First-principles data

r²SCAN predicts that RbSi in I41/acd, tetragonal has a modulus of rigidity (G) of 10.0 GPa, a Young's modulus of 25.1 GPa, a Poisson coefficient of 0.26, a density ρ of 2.81 g/cc, a bulk modulus B of 17.1 GPa and a universal anisotropy index (5G_V/GR + KV/KR − 6) of 0.07.